DFT results

Mo₅Nb₅Si₆ [P1], neutral Va_Si center (site 4 of 5), 32-atom simulation cell, with respect to the elemental phases by PET-OMAD-S (machine-learned potential) -> ΔE_f 3.83 eV